Task: estimate the r2SCAN result for TiRhPtIn in No. 119.
Answer: imaginary part of the interband dielectric function at 3 eV 26 and imaginary part of the interband dielectric function at 5 eV 7.8

Task: estimate the r²SCAN+U result for ordered Cd$_{0.5}$Zn$_{0.5}$NiF$_4$ in No. 65.
Answer: electron DOS effective mass 0.49 m₀, N$_c$ at 300 K 8.5e+18 per cm³, energy separation to the next conduction band of the same spin 0.77 eV, hole effective mass 3.5 m₀, m$_{dh}$* 3.2 m₀ and 300 K effective density of valence-band states N$_V$ 1.4e+20 per cm³

Task: estimate the r2SCAN result for CsMgAsO4·6H2O in F-43m.
Answer: principal EFG component V$_{zz}$ at the As site 0.00 ×10²¹ V/m²

Q: What does r²SCAN+rVV10 give for KYCuSe$_3$ in No. 11?
A: The maximum ρλ over the transport axes is 167 ×10⁻¹⁶ Ω m².

Task: estimate the r2SCAN result for Ba2Pd6InAs in R-3m.
Answer: principal EFG component V$_{zz}$ at the Ba site -2.65 ×10²¹ V/m², quadrupole asymmetry parameter for barium 0.00, magnitude of e²qQ/h at the Ba site 15.1 MHz, highest-frequency Ba NQR line 7.56 MHz, principal EFG component V$_{zz}$ at the In site -28.4 ×10²¹ V/m² and quadrupole asymmetry parameter for indium 0.00

Task: estimate the HSE06 result for FrTbZnSe3 in Cmcm (remark: 4f levels left out).
Answer: calculated smallest direct gap 2.98 eV, calculated band gap including spin-orbit coupling 2.86 eV and calculated lowest direct bandgap including spin-orbit interaction 2.86 eV

Task: estimate the r2SCAN result for Pt$_2$FeAl in No. 139.
Answer: density of states at the Fermi energy including spin-orbit interaction 0.35 per eV per atom and cohesive energy including spin-orbit coupling 5.29 eV per atom

Task: estimate the r2SCAN result for Ta$_2$NbPt$_8$ in No. 12.
Answer: imaginary part of the interband dielectric function at 0.5 eV 52, imaginary part of the interband dielectric function at 0.75 eV 45, imaginary part of the interband dielectric function at 1 eV 44, imaginary part of the interband dielectric function at 1.25 eV 36, imaginary part of the interband dielectric function at 1.5 eV 30 and imaginary part of the interband dielectric function at 2 eV 28